First-principles data

With DD-r2SCANH with spin-orbit coupling, we obtain for ThNH [F-43m] a computed E_g of 3.2 eV.
With r2SCAN+U+rVV10, we obtain for MnAgCl3 [#148] an atomic volume of 22 Å^3/atom.